Calculated properties

compound & space group & method & result & expt. \\
\hline
ZnAs2 & P43212, tetragonal & r2SCAN meta-GGA & bulk modulus B_0 61 GPa & ZnAs2 (P21/c): bulk modulus = 56 GPa \\
Rb2AgYCl6 & P21/c, monoclinic & r2SCAN+rVV10 & electron effective mass at 13° from the normal to the bc plane 0.81 m_e; electron effective mass m_e* along the b direction 0.83 m_e; electron effective mass in a direction tilted 13 degrees from the c axis 0.89 m_e & - \\
RbV3O6(SeO3)2 & P63, hexagonal & r2SCAN meta-GGA & electron effective mass 10.00 m_e & - \\
face-centered cubic Ir & - & r2SCAN meta-GGA & bulk modulus B_0 380 GPa & bulk modulus = 360 GPa (fcc, 300 K, MgO pressure medium, to 35 GPa, XRD compression) \\